DFT results

formula; symmetry; method; result
h-ZrRuAs; -; r2SCAN+rVV10; ΔEf -0.96 eV per atom
Ru₂B₃(112̄2); P6₃/mmc, No. 194; r2SCAN meta-GGA; workfunction 4.69 eV